DFT results

compound & space group & functional & mean Hubbard parameter U for the p states of the most electronegative anion (ACBN0) [eV] \\
\hline
wolframite InO$_{4}$Ta & P2/c, no. 13 & PBEsol with ACBN0's U's & 8.4 \\
FeKO$_{8}$Ti$_{3}$ & Cm, no. 8 & PBEsol with ACBN0's U's & 7.2 \\
LiNbO3-type LiO$_{3}$Ta & - & PBEsol with ACBN0's U's & 8.8 \\
cubic double perovskite Ba$_{2}$CaMoO$_{6}$ & - & PBEsol with ACBN0's U's & 7.4 \\